When alpha-As2Te3 is calculated with r2SCAN+rVV10, the density is 6.04 g/cm³, the energy above competing phases is -7 meV/atom and the cohesive energy is 2.73 eV/atom. Measurements on it find a density of 6 g/cm³ (300 K) and a cohesive energy of 2.64 eV per atom (heats of formation). We ran DD-r2SCANH with spin-orbit coupling on Ca2WO5 in P21/c and found that its calculated band gap is 5.6 eV. We ran DFT-r2SCAN on RbCl3 in #140 and found that its magnetic moment is 0.0 μB per atom. When Li2CrO4 in #63 is calculated with DFT-r2SCAN, the calculated band gap is 2.8 eV. When KBO2 in #62 is calculated with DFT-HSE06, the calculated band gap is 6.0 eV. We ran DFT-r2SCAN on BaHgF4 in R-3m and found that its volume is 17 Å³ per atom. When Na4CaP2 in #166 is calculated with DFT-HSE06, the calculated least direct gap is 1.66 eV. We ran DFT-HSE06 on BiCuO2 in #166 and found that its magnetic moment is 0.0 μB per atom. When fluorite-type CuAl2 is calculated with isotropic Eliashberg theory in PBEsol, the superconducting temperature by isotropic Eliashberg theory is 0.0 K. In the lab, CuAl2 (CuAl2 type, I4/mcm) shows a superconducting temperature of 1.02 K. When LaInI4 in #12 is calculated with r2SCAN's bands fitted to HSE06's (with spin-orbit coupling), the band gap of the bands used, in HSE06 with spin-orbit coupling is 1.99 eV. We ran DFT-r2SCAN on BaHgS2 in Pmc21 and found that its electronic permittivity is 6.13. When Li2GeTe3 in Cmc21 is calculated with DFT-HSE06, the calculated least direct gap is 1.86 eV, the density is 4.25 g/cm³ and the energy above competing phases is 17 meV/atom. When Zn3SbBr3 in Pm is calculated with r2SCAN+rVV10, the volume is 30 Å³ per atom. When BaMg2F6 in #225 is calculated with r2SCAN, of the electrons alone, at long wavelengths, the birefringence is 0.000 and the refractive index is 1.453. We ran DFT-r2SCAN on LiIrAl2 in Fm-3m and found that its density is 7.78 g/cm³, its cohesive energy is 4.75 eV/atom and its states at Fermi level is 0.37 per eV per atom. We ran PBEsol, quasi-harmonic to first order on Th2OsGe2 in C2/m and found that its mean linear thermal expansion at 300 K by PBEsol is 10.7 10⁻⁶/K, its mean linear thermal expansion from 300 to 1000 K by PBEsol is 11.1 10⁻⁶/K and its mean Grüneisen parameter at 300 K by PBEsol is 1.83. We ran vdW-DF3-opt2 on GaGe4SCl in #160 and found that its magnetic moment is 0.0 μB per atom. We ran DFT-r2SCAN on Na3O(NO2) in #38 (remark: without LO-TO splitting) and found that its highest zone-center phonon is 1330 cm⁻¹. We ran DFT-r2SCAN on KNa3Pb4O6 in #146 and found that its density is 6.14 g/cm³ and its cohesive energy is 3.69 eV/atom. We ran DFT-r2SCAN on LiPdPtBe in #216 and found that its volume is 12 Å³ per atom. When Cs2PdF6 in Fm-3m is calculated with DFT-r2SCAN, the density is 4.42 g/cm³, the energy above competing phases is -70 meV/atom and the cohesive energy is 3.55 eV/atom. We ran r2SCAN, of the electrons alone, at long wavelengths on CsGeClF2 in P21/m and found that its birefringence is 0.281 and its refractive index is 1.662. We ran r2SCAN+rVV10 on Pr2Pt2Te in #166 and found that its highest plasma frequency of any direction is 0.60 eV and its difference between the highest and the lowest plasma frequency is 0.09 eV. When TaNb2Sn in #131 is calculated with anisotropic Eliashberg theory in PBEsol, the superconducting temperature by anisotropic Eliashberg theory is 14.2 K. As measured, TaNb2Sn (Pm-3n) has a superconducting temperature of 16.4 K.